lone In ad-atom directly on TaC(100), with no layer in between
functional: r2SCAN+rVV10
remark: this method missed its lab check on barriers
lowest hopping diffusion barrier: 0.191 eV

electron-impact appearance of W(CO)5⁺ from gaseous W(CO)5(thf), with neutral THF and 2 e⁻ as co-products, thf: tetrahydrofuran
functional: ωB97M-V//ωB97X-D3(BJ)
remark: not checked against measurements; far from the other functionals
thermodynamic energy threshold E_thr at 0 K: 9.17 eV

a-InGaO (In:Ga = 1:5), H atom (neighbours Ga at 1.71 Å (which has 4 O), Ga at 1.76 Å (4 O); nearest O at 2.31 and 2.44 Å) at interstitial H (charge -1; as H on metal; nearest metals Ga at 1.7 Å, Ga at 1.8 Å, Ga at 2.7 Å, Ga at 3.2 Å and Ga at 3.2 Å)
functional: LAK on r2SCAN geometries
remark: such values missed their lab check, which had only other elements; a learned potential made the glass; usually not the lowest form at this charge
quadrupolar coupling C_Q(²H): -0.044 MHz
electric field gradient asymmetry parameter: 0.82

MoSi2(112) surface reaction MoO2Br2* → MoOBr2* + O* (tetragonal structure, Si-terminated slab, 12.1 at./nm² of preadsorbed O), slab cell with a surface area of 1.24 nm²
functional: RPBE//rev-vdW-DF2
remark: the layer has a lower arrangement that the search missed; the surface itself rearranges; may include a further rebuilding of the surface; any barrier to entering the layer is left out; only an estimate, as no saddle converged
transition-state energy referenced to the vapor-phase reactant: 0.95 eV

Ga3AlP4 (P-43m), Sr on Al's site, an ordered alloy
functional: r2SCAN with HSE06 band edges
remark: a charge may not be stable; this method missed its lab check
ε(+/0) − Ev: 0.10 eV
Ec − ε(+/0): 2.19 eV

diamond cubic silicon (Fd-3m), O–Te complex (O_i–Te_Si), charge +1, spin 1/2, about Cs symmetry, nucleus: Si with 4 Si at 2.35 to 2.36 Å, 5.78 Å from the atom with the most spin, mean of 2 alike
functional: r2SCAN on HSE06 geometries
remark: probably depends on the cell's size
spin density integrated over the atom's Voronoi cell: 0.006 electrons

protonolysis reaction RuCl3I(g) + HI(g) → RuCl2I2(g) + HCl(g)
functional: ωB97X-D3(BJ)
remark: a ground state's spin is unsure
r(Ru–I) for the bond formed in the first product: 2.46 Å
Mayer bond order of the new Ru-I bond in the first product: 1.24
Hirshfeld partial charge on the Ru atom of the first product: 0.36 e

amorphous 3:2:1 indium-gallium-zinc oxide, Zn atom (bonded to 4 O; 3.53 Å from the defect) at an O vacancy (charge 0; the missing O was bonded to 3 In; nearest metals In at 1.7 Å, In at 2.0 Å, In at 2.3 Å, Ga at 3.0 Å and Ga at 3.5 Å)
functional: r2SCAN meta-GGA
remark: not checked against measurements; a learned potential made the glass; with the core hole its sign may differ
Zn 1s binding energy shift without final-state effects, relative to the Zn average in the defect-free film: 0.07 eV
ΔEB(Zn 1s, initial state) with respect to the same site in the defect-free cell: 0.05 eV

NH2/OH/NH-terminated a-Si2N2O (1.7, 3.4 and 3.4 groups/nm², respectively), etch step (*N)(*O)2SiF + HF(g) + NH3(g) → (*N)(*O)SiF2 + *OH + NH3(g) (HF breaking the Si-O back bond, with NH3 as the proton's relay), initial d(Si–F) = 1.59 Å, d(Si–O) = 1.62 and 1.62 Å, d(Si–N) = 1.70 Å at the reacting Si, cleaved bond 1.62 Å, cell area 1.18 nm²
functional: HSE06-D3(BJ)//r2SCAN+rVV10
remark: r2SCAN+rVV10 missed its lab check on barriers; a higher saddle may lie on the way; its edge-sharing tetrahedra may be unusually reactive; one patch of a glass that a learned potential made; one site of one small amorphous model; the saddle covers only a later part of the step; the surface is metastable, as it has a lower form
transition-state energy relative to the separated reactants: -0.85 eV

fluorinated β-Ga2O3(010), with 11.6 F per nm², ligand transfer F* + TiBr4 → Br* + TiFBr3, which hands Br to a top Ga atom (originally bonded to 3 F and 2 O), 1.37 nm² cell
functional: ωB97M-V//r2SCAN+rVV10
remark: not checked against measurements; the surface is metastable, as it has a lower form
adsorption energy before reaction (negative if bound): -1.52 eV
energy of reaction between the separated reactants and the separated products: -0.80 eV
reaction energy before product desorption, relative to the separated reactants: -1.36 eV
product desorption energy: 0.56 eV

cubic diamond (carbon), N–Al complex (N_C–Al_C), defect charge of -2
functional: r2SCAN meta-GGA
remark: such values missed their lab check; one k-point can split like atoms by about 0.3 eV
mean initial-state C 1s binding energy shift of 2 atoms at 1.8 Å from the defect centre, relative to the pristine crystal: -1.04 eV
initial-state C 1s ΔBE referenced to the defect-free host (1 atom, distance to defect center 2.1 Å, algebraic minimum over 2 nonequivalent sites at that distance): -4.49 eV
initial-state ΔEB(C 1s) w.r.t. perfect crystal (one atom at r = 2.1 Å from defect center, higher-valued of 2 site types at this r): -3.94 eV
mean initial-state C 1s binding energy shift of 2 atoms at 2.4 Å from the defect centre, relative to the pristine crystal: -3.89 eV
mean initial-state C 1s binding energy shift of 2 atoms at 2.5 Å from the defect centre, relative to the pristine crystal: -1.63 eV
C 1s initial-state CLS (binding-energy scale, perfect-crystal reference) of one atom at a distance of 2.6 Å from the defect centre: -1.28 eV

amorphous 3:1:1 indium-gallium-zinc oxide, O atom (bonded to 2 In and 2 Zn; 3.54 Å from the defect) at an O vacancy holding one H (charge -1; as H on metal; the missing O was bonded to 2 In and 2 Zn; nearest metals Zn at 1.7 Å, In at 1.9 Å, Zn at 2.2 Å, In at 2.4 Å and Zn at 3.3 Å)
functional: LAK on r2SCAN geometries
remark: such values missed their lab check; a learned potential made the glass; it may ionize in a larger cell; metals trap two of the electrons, and in HSE06 such forms are almost never as stable as charge +1; the sign means little, as η is near 1
¹⁷O quadrupole coupling constant (C_Q): 2.65 MHz

clean Cu(111), N atom (bonded to 2 C and Hf; N-C 1.45 Å, N-Hf 2.04 Å) of intact adsorbed Hf(NEtMe)4, areal coverage of 0.67 per square nanometer
functional: RPBE ΔSCF on r2SCAN+rVV10 geometries
remark: its lab check passed, but had no case like this
BE(N 1s) relative to the Fermi edge with single-line experimental calibration: 397.89 eV

otherwise H-saturated Ge(001)(2×1), reaction CH3* + H* → CH4(g) (recombinative desorption) at facing atoms of two dimer rows (Ge-CH3 and Sn-H), in-plane supercell area 2.56 nm²
functional: transition-state theory on HSE06-D3(BJ)//r2SCAN+rVV10
remark: r2SCAN+rVV10 missed its lab check on barriers
log k (base 10, s⁻¹), 300 °C: -5.9
log k (base 10, s⁻¹), 400 °C: -3.0
log k (base 10, s⁻¹), 500 °C: -0.9

wurtzite-type GaN with strontium substituted on 8.33% and hafnium on 8.33% of the cation sites, σ = 0, Ga40Sr4Hf4N48 SQS (one configuration), homogeneous P reversal, wurtzite → h-BN-like → inverted wurtzite
functional: r2SCAN+rVV10
remark: this method missed its lab check; real films switch at far lower fields
intrinsic coercive field from the maximum slope of the switching path, forward: 34.6 MV/cm
intrinsic coercive field from the maximum slope of the switching path, backward: 31.0 MV/cm

hydroxyl-covered (0001) face of alpha-Al2O3 with 15.3 bridged OH groups/nm², band of the O-H stretch of hydrogen-bonded OH bonded to two Al (the higher in wavenumber of 2 such; one mode per cell) at the reacting site after the step O-H* + SiPh(OMe)3 → O-SiPh(OMe)2* + MeOH, 1.4 nm² per periodic cell
functional: r2SCAN+rVV10
remark: not checked against measurements; the product may have lower forms
infrared band strength per cell for out-of-plane polarisation: 87 km/mol

α-cristobalite SiO2(101) with 4.9 single silanols per nm², band of the O-H stretch of hydrogen-bonded OH bonded to Si and Ta (one mode per cell) at the reacting site before the step Ta-O-H* + HfCl4 → Ta-O-HfCl3* + HCl (earlier: TaCl5 binds at O-H and loses Cl as HCl, then H2O replaces the grafted group's Cl with OH, releasing HCl (four times)), 1.6 nm² cell
functional: rev-vdW-DF2
remark: such values missed their lab check in r2SCAN+rVV10
harmonic frequency: 3517 1/cm

amorphous 1:4:1 indium-gallium-zinc oxide, O atom (bonded to 1 In, 2 Ga and 1 Zn; 3.94 Å from the defect) at interstitial H (charge -1; as a hydroxyl; nearest metals Ga at 2.3 Å, Ga at 2.5 Å, Ga at 2.5 Å, Ga at 2.6 Å and Ga at 2.7 Å)
functional: r2SCAN meta-GGA
remark: not checked against measurements; a learned potential made the glass; it may ionize in a larger cell; metals trap two of the electrons, and in HSE06 such forms are almost never as stable as charge +1; without the cell's charged background, about 0.2 eV higher per unit of positive charge; with the core hole its sign may differ
O 1s binding energy shift without final-state effects, relative to the O average in the defect-free film: 0.32 eV
ΔEB(O 1s, initial state) with respect to the same site in the defect-free cell: 0.02 eV

amorphous 2:3:1 indium-gallium-zinc oxide, O atom (bonded to 2 In, 1 Ga and 1 Zn; 3.05 Å from the defect) at an O vacancy (charge 0; the missing O was bonded to 2 In and 1 Ga; nearest metals Ga at 1.5 Å, In at 2.4 Å, In at 2.5 Å, Zn at 2.9 Å and Ga at 2.9 Å)
functional: HSE06 on r2SCAN geometries
remark: such values missed their lab check; a learned potential made the glass
¹⁷O quadrupole coupling constant (C_Q): -2.19 MHz

CH3CHOH adsorbed on Mo(110) with a precoverage of 1.7 C6H6 nm⁻², slab cell with a surface area of 1.75 nm²
functional: optB88-vdW//rev-vdW-DF2
remark: the same calculation in rev-vdW-DF2 missed its lab check on clean surfaces
formation energy relative to CH4(g), H2O(g) and H2(g): 1.25 eV

zinc-blende gallium phosphide (F-43m), vacancy–Si complex (V_Ga–Si_Ga), charge +1, spin 3/2, about Cs symmetry, nucleus: P with 3 Ga at 2.35 to 2.36 Å, with the most spin
functional: HSE06 hybrid DFT
remark: the ground state is unsure
spin density integrated over the atom's Voronoi cell: 0.678 electrons
s-orbital spin population in the atom's PAW sphere: 0.022 electrons
p contribution to the site's PAW-sphere spin magnetisation: 0.351 electrons
d-orbital spin population in the atom's PAW sphere: -0.001 electrons

w-Al0.67Sc0.33N(0001) capacitor with IrO2-terminated SrIrO3(001) electrodes under short-circuit boundary conditions, 8 cation planes thick, ordered alloy with zigzag chains of the rarer cation, cubic perovskite SrIrO3 strained to fit the film, single domain, polarity named as it started, at the interface that the polarization points away from
functional: r2SCAN+rVV10
remark: not checked against measurements; the electrode is strained by up to 5.1%; the film didn't stay uniform, so its phase and any polarization are only the starting ones; an electrode reconstructed; an interface reacted; the film reconstructed here
Sc(film)–Sr(electrode) contacts per unit interface area: 3.6 per nm²
shortest contact distance between film Sc and electrode Sr atoms: 3.23 Å
interatomic distance averaged over Sc(film)···Sr(electrode) contacts: 3.91 Å

rock-salt magnesium oxide, vacancy–Ti complex (V_O–Ti_Mg), charge +1, spin 1/2, about C2v symmetry, nucleus: O with 5 Mg at 2.11 to 2.12 Å and 1 Ti at 2.13 Å, 2.13 Å from the atom with the most spin
functional: HSE06 hybrid DFT
¹⁷O isotropic hyperfine coupling constant: -1.96 MHz
¹⁷O anisotropic HFCC A_aniso (A∥ = A_iso + 2A_aniso): -3.01 MHz
spin density integrated over the atom's Voronoi cell: 0.024 electrons
p contribution to the site's PAW-sphere spin magnetisation: 0.008 electrons

HfZrO4 (Pc), Mg on Hf's site next to interstitial H, net spin 1 μB at charge -2 and 0 μB at charge -3
functional: DD-r2SCAN
remark: one charge is never the lowest (negative U); a lower electronic state was found; the pair isn't bound at some charges; one vibration describes it poorly; such values missed their lab check
Huang–Rhys factor for lattice relaxation after the charge-state change -3 → -2, evaluated in charge state -2: 28
effective phonon energy ħΩ in charge state -2, along the -2/-3 configuration coordinate: 84 meV
Huang–Rhys factor for lattice relaxation after the charge-state change -2 → -3, evaluated in charge state -3: 69
effective phonon energy ħΩ in charge state -3, along the -2/-3 configuration coordinate: 43 meV

amorphous Ga-Zn oxide (Ga:Zn = 1:2), O atom (bonded to 1 Ga and 3 Zn; 3.51 Å from the defect) at interstitial H (charge +1; as a hydroxyl; nearest metals Ga at 2.4 Å, Zn at 2.4 Å, Zn at 2.5 Å, Zn at 2.9 Å and Zn at 3.0 Å)
functional: r2SCAN meta-GGA
remark: not checked against measurements; a learned potential made the glass; includes a lasting rearrangement of the glass; without the cell's charged background, about 0.2 eV higher per unit of positive charge; with the core hole its sign may differ
O 1s binding energy shift without final-state effects, relative to the O average in the defect-free film: 0.37 eV
ΔEB(O 1s, initial state) with respect to the same site in the defect-free cell: 0.07 eV

RhSi (rhodium silicide) (Pnma), Na incorporated on the Si sublattice (Na_Si)
functional: r2SCAN meta-GGA
remark: not checked against measurements
Na impurity formation energy, referenced to bulk Na and bulk Si: 3.27 eV

clean monoclinic ZrO2(-111) surface, C atom (bonded to O, and to Zr of the surface) of intact adsorbed CO, areal coverage of 0.75 per square nanometer
functional: PBEsol ΔSCF on r2SCAN+rVV10 geometries
remark: not checked against measurements; less sure, as electrons probably drifted into a level that the hole pulls down
ΔBE(C 1s) vs. C bonded to O in CO(g): -2.83 eV

4H-silicon carbide, vacancy–S complex (V_Si–S_C), 4H polytype, Si(h) and C(k) sites, q = +1, S = 3/2, symmetry ~Cs
functional: PBEsol on HSE06 geometries
remark: a state with opposed spins is lower; the ground state is unsure
spin population summed over all C atoms: 2.63 electrons
spin population summed over all S atoms: 0.12 electrons
spin population summed over all Si atoms: 0.25 electrons

Pt (Fm-3m), B step (close-packed, with a triangular microfacet) on the (111) surface, unreconstructed, one layer high, from the vicinal (331) surface with terraces 5.6 Å wide, for the Pt atom with 11 neighbours within 3.32 Å
functional: DFT (PBEsol)
atomic shift from the bulk-truncated position perpendicular to the vicinal plane (positive toward the vacuum): 0.12 Å
average bond length change relative to bulk: 0.0 %
occupied d-band center relative to the Fermi level: -3.22 eV

gas-phase ligand exchange between RhH2Cl and SiH4 to form RhH3 and SiH3Cl
functional: PBE0-D3(BJ)//ωB97X-D3(BJ)
remark: not checked against measurements
H(products) − H(reactants) at 298 K: -51.0 kJ/mol

amorphous AlF3 (a-AlF3), ligand transfer F* + Zn(C2H5)2 → C2H5* + ZnF(C2H5), which hands C2H5 to a top Al atom (originally bonded to 5 F), 1.39 nm² slab cell
functional: r2SCAN+rVV10
remark: not checked against measurements; one site of one small amorphous model
adsorption energy before reaction (negative if bound): -1.04 eV
energy of reaction between the separated reactants and the separated products: 0.70 eV
reaction energy before product desorption, relative to the separated reactants: -0.03 eV
product desorption energy: 0.73 eV

Si2H6* dissociation to 2 SiH3* on CoSi(100) (mixed Co/Si termination) with a CH2CHCH2 coverage of 3.4 nm⁻², slab cell with a surface area of 1.17 nm²
functional: harmonic transition-state theory on rev-vdW-DF2
remark: this method missed its lab check on clean surfaces' barriers; the layer rearranges into a higher form than its reference, and a lower one may exist; an adsorbed state may be short-lived; it may split as it lands; only an estimate, as no saddle converged
log10 k_fwd (s⁻¹) at 200 °C: 2.7
log10 k_fwd (s⁻¹) at 300 °C: 4.5
log10 k_fwd (s⁻¹) at 400 °C: 5.7